In$_{2}$Ga$_{2}$STe$_{3}$ (P3m1, no. 156), -3% biaxial strain in the (0001) plane by rVV10 → calculated min. direct gap 0.314 eV
RuPtAgAl (F-43m) by r²SCAN → volume per atom 14.8 Å³ per atom
CaNi3ZnAl (P2/m) by OFR2 → density of states N(E) averaged over approximately E$_{F}$ ± 0.2 eV 0.555 states/eV per atom
CaPbCl4 (P4/mmm) by DFT-LDA → wavenumber of the lowest-lying optical phonon at the Brillouin zone centre (negative if imaginary) 67.54 cm^-1, mean clamped-ion dielectric constant 4.183, directionally averaged long-wavelength refractive index 2.045, n$_{e}$ − n$_{o}$ 0.004